Computed values

| crystal | symmetry | system | method | remark | result |
|---|---|---|---|---|---|
| Zn4Zr3Mg(0 0 1) slab | I4/mmm | - | the study of adsorption in HSE06+D4 (starting from r2SCAN's structures) | on one of two sides that nearly tie | H* adsorption energy ΔE_ads (hybrid DFT, HSE06+D4) -0.72 eV; E_ads(H) − E_ads(S) (HSE06+D4) 2.73 eV |
| In3Cd2Co2Zr4 | Pbam | - | DFT-r2SCAN | - | volumetric mass density 7.97 g cm⁻³; energy above the convex hull of competing phases 84 meV per atom; E_coh 4.05 eV per atom; electronic DOS g(EF) 0.48 per eV per atom |
| BiKF6 | P42/mcm | - | r2SCAN+rVV10 | - | ΔHf -2.41 eV per atom |
| scheelite-type WBaO4 | - | - | HSE06 with spin-orbit coupling where it matters, over all directions | - | electron effective mass 2.28 m₀ |
| Tb4GeSi3 | Pmm2 | - | DFT-r2SCAN | 4f moments left out | net magnetization 0.00 μB/atom |
| Sr2Pt4In3 | Cmce | neutral Sr vacancy | DFT-PBEsol | - | vacancy-induced Δμ_tot 0.00 μ_B |
| MoB3 | R-3m | (10-14) surface | DFT-r2SCAN | - | surface energy 3.20 J/m^2 |
| Y2InSn3 | Cmmm | - | DFT-r2SCAN | - | atomic volume 25.9 Å^3/atom |
| MgNi3 | Pm-3m | - | r2SCAN+rVV10 | - | maximum magnetic moment on an individual atom 0.54 μ_B; magnetisation μ0M 0.36 T; magnitude of the spin polarization at the Fermi level 68 %; FM stabilisation energy against the most favourable competing order 53 meV per magnetic atom |
| LuBiO2 | R-3m | - | HSE06 with spin-orbit coupling | - | theoretical band gap 0.00 eV |
| CdCu2GeSeS3 | Pmn21 | - | DFT-HSE06 | - | ΔHf -0.51 eV per atom |
| Ti3Zn2O8 | P63mc | silver replacing titanium | r2SCAN, against HSE06's band edges | - | donor level below the CBM 2.93 eV; acceptor ionisation energy (EA − EV) 1.35 eV; deepest defect transition level, from the nearer of the VBM and CBM 1.86 eV |